Formula & System & Functional & Frequency of the lowest Γ-point optical mode (negative values denote imaginary frequencies) [1/cm] & Mean electronic dielectric constant ε$_{∞}$ & Isotropically averaged refractive index n(λ → ∞) & measured \\
\hline
β-Lu$_{2}$O$_{7}$Si$_{2}$ & external pressure of 4 GPa & r2SCAN & 89.94 & 3.116 & 1.765 & Lu2O7Si2 (C2/m): refractive index 1.74 (Ce-doped) \\